InSbSe3, neutral antisite Sb on the In sublattice (SbIn) in a sheet, 35-atom cell, from the pure elements
functional: TM
remark: doubtful: it includes the strain energy of another functional's geometry
formation energy E_f: 0.70 eV

Zn4SeTe3 (P-43m), neutral native Zn interstitial (Zn_i), 32-atom cell, from the pure elements
functional: PBEsol
formation energy E_f: 2.12 eV

AlWNb2C2 (P63mc), neutral C-site vacancy (VC) (next to 3 Nb and 3 W), 48-atom cell, from the pure elements
functional: OFR2
remark: doubtful: it includes the strain energy of another functional's geometry
formation energy E_f: 0.60 eV

CoSO4 (Pnma), neutral S vacancy, 48-atom cell, from the pure elements
functional: PBEsol
remark: not the ground state
formation energy E_f: 6.19 eV

Ca8AuBi5 (I-4), neutral Ca-on-Bi antisite (site 2 of 2), 28-atom cell, from the pure elements
functional: r²SCAN+D3(BJ)
formation energy E_f: 3.63 eV

Al3Ga5P2As6 (Pm), neutral antisite Ga on the P sublattice (GaP) (next to 2 Al and 2 Ga), 32-atom cell, from the pure elements
functional: PBEsol
remark: doubtful
formation energy E_f: 2.50 eV

ScYN2 (Pmm2), neutral Sc-site vacancy (VSc) (site 2 of 4), 32-atom cell, from the pure elements
functional: r²SCAN+D3(BJ)-ATM
formation energy E_f: 9.87 eV

Bi2Lu2Cs2S (I4/mmm), neutral Bi-site vacancy (VBi), 35-atom cell, from the pure elements
functional: rev-vdW-DF2
remark: doubtful: it includes the strain energy of another functional's geometry
formation energy E_f: 2.38 eV

WTaSSe3 (P-3m1), neutral S-site vacancy (VS), 36-atom cell, from the pure elements
functional: HSE06
remark: doubtful: it includes the strain energy of another functional's geometry
formation energy E_f: 3.84 eV

α-CTa2 (P-3m1), neutral B interstitial, 27-atom cell, Ta-rich
functional: PET-OMAD-S (machine-learned potential)
formation energy E_f: -0.17 eV

Ti2Hf3Sb3 (P63/mcm), neutral antisite Sb on the Ti sublattice (SbTi), 32-atom cell, from the pure elements
functional: r²SCAN
formation energy E_f: 3.61 eV

Zn5Pt6Zr (C2/m), neutral Zn-site vacancy (VZn) (site 2 of 3), 36-atom cell, from the pure elements
functional: HSE06
remark: doubtful: it includes the strain energy of another functional's geometry
formation energy E_f: 1.47 eV

MnCoPtZn (F-43m), neutral Co vacancy, 32-atom cell, from the pure elements
functional: MACE-MPA-0 (machine-learned potential)
formation energy E_f: 0.30 eV

Ni9Ga2As (P4/mmm), neutral Ga vacancy, 48-atom cell, from the pure elements
functional: PET-OMat-S (machine-learned potential)
formation energy E_f: 3.09 eV

AgPt9Ta2 (P4/mmm), neutral Pt-site vacancy (VPt) (site 2 of 4), 24-atom cell, from the pure elements
functional: r²SCAN-L
remark: doubtful: it includes the strain energy of another functional's geometry
formation energy E_f: 1.66 eV

Sn2InMg9 (P4/mmm), neutral H interstitial defect (H_i), 24-atom cell, from the pure elements
functional: optB86b-vdW
remark: doubtful: it includes the strain energy of another functional's geometry
formation energy E_f: 0.09 eV

BiNiSe (P213), neutral antisite Se on the Bi sublattice (SeBi), 24-atom cell, from the pure elements
functional: r²SCAN+rVV10
formation energy E_f: 0.23 eV

Zr5AgIn3 (P63/mcm), neutral In-on-Ag antisite, 36-atom cell, from the pure elements
functional: r²SCAN
formation energy E_f: -0.79 eV

ScZr7 (Immm), neutral O interstitial, 24-atom cell, Zr-rich
functional: r²SCAN
formation energy E_f: -6.01 eV

AlIrMo4Nb2 (Pm), neutral Al-site vacancy (VAl), 32-atom cell, from the pure elements
functional: r²SCAN+SOC
remark: doubtful: it includes the strain energy of another functional's geometry
formation energy E_f: 3.89 eV

Pd9FeMg2 (P4/mmm), neutral antisite Fe on the Pd sublattice (FePd) (site 1 of 4), 48-atom cell, from the pure elements
functional: PBEsol
formation energy E_f: 0.03 eV

Al7Cu (P4/mmm), neutral antisite Cu on the Al sublattice (CuAl) (site 3 of 4), 32-atom cell, Al-rich
functional: PBEsol
remark: doubtful
formation energy E_f: 0.26 eV

CaLa2Zn (P4mm), neutral La-on-Ca antisite, 32-atom cell, from the pure elements
functional: PBEsol
formation energy E_f: -0.16 eV

TiNi2Al5 (I4/mmm), neutral He interstitial, 32-atom cell, from the pure elements
functional: PET-OMAD-S (machine-learned potential)
formation energy E_f: 4.48 eV

Cr4ZrHf (F-43m), neutral antisite Zr on the Hf sublattice (ZrHf), 24-atom cell, from the pure elements
functional: MS2
remark: doubtful: it includes the strain energy of another functional's geometry
formation energy E_f: 0.19 eV

AlCoIrTa (P4mm), neutral antisite Co on the Ta sublattice (CoTa), 32-atom cell, from the pure elements
functional: r²SCAN+rVV10
formation energy E_f: 0.91 eV

Al3Ni2V (P4/mmm), neutral N interstitial defect (N_i), 24-atom cell, from the pure elements
functional: LDA
remark: doubtful: it includes the strain energy of another functional's geometry
formation energy E_f: -2.98 eV

Ba6Na16N (Im-3m), neutral H interstitial defect (H_i), 46-atom cell, from the pure elements
functional: PET-OMat-S (machine-learned potential)
formation energy E_f: -0.69 eV

AlWN2 (P3m1), neutral native N interstitial (N_i), 32-atom cell, from the pure elements
functional: r²SCAN
formation energy E_f: 1.25 eV

SnCdO2 (Pmm2), neutral antisite Cd on the Sn sublattice (CdSn) (site 1 of 2), 24-atom cell, from the pure elements
functional: mBEEF
remark: doubtful: it includes the strain energy of another functional's geometry
formation energy E_f: 1.21 eV

TiLaGe3 (P63/mmc), neutral Ge-site vacancy (VGe), 30-atom cell, from the pure elements
functional: SevenNet-0 (machine-learned potential)
formation energy E_f: 1.07 eV

Al3IrTi (Pm-3m), neutral Ti-site vacancy (VTi), 30-atom cell, from the pure elements
functional: MACE-MPA-0 (machine-learned potential)
formation energy E_f: 0.22 eV